Simulation summary

Crystal, Symmetry, Case, Theory, Remark, log10 of the equilibrium association constant K = [XY]/([X][Y]) in dilute solution at 100 °C (pair and free-solute concentrations per host atom), log10 of the equilibrium association constant K = [XY]/([X][Y]) in dilute solution at 400 °C (pair and free-solute concentrations per host atom)
molybdenum (Mo), "Im-3m, no. 229", "Cu_Mo-N_i pair, supercell with 108 lattice sites", PBEsol on rescaled r²SCAN geometries, "not checked against measurements; the interaction reaches far, so further shells and periodic images may matter; only an order of magnitude, with no vibrational entropy", 10.9, 6.2
elemental ruthenium (Ru), "P63/mmc, no. 194", "Si_Ru-O_i pair, supercell with 96 lattice sites", RPBE on rescaled r²SCAN geometries, "not checked against measurements; only an order of magnitude, with no vibrational entropy", 16.9, 9.4
nickel monoaluminide (NiAl), "Pm-3m, no. 221", "complex of substitutional Ru_Ni with off-centre O_Ni, CsCl structure, 108-atom host supercell", DFT (r2SCAN), "not checked against measurements; may include binding to the vacancy beside O; only an order of magnitude, with no vibrational entropy", 2.7, 2.1
CuAl2, I4/mcm, "Ru-C pair (Ru on Cu's site and interstitial C), θ phase structure, 96-site supercell", DFT (r2SCAN), "not checked against measurements; only an order of magnitude, with no vibrational entropy", 3.9, 2.7
Cu, Fm-3m, "Ir-H pair (Ir on Cu's site and interstitial H), 108-site supercell", PBEsol on rescaled r²SCAN geometries, "not checked against measurements; only an order of magnitude, with no vibrational entropy", 2.6, 2.0
elemental rhodium (Rh), "Fm-3m, no. 225", "defect pair of interstitial oxygen and off-center fluorine substituting for rhodium, supercell with 108 lattice sites", PBEsol on rescaled r²SCAN geometries, "not checked against measurements; may include binding to the vacancy beside F; the interaction reaches far, so further shells and periodic images may matter; only an order of magnitude, with no vibrational entropy", 17.9, 9.8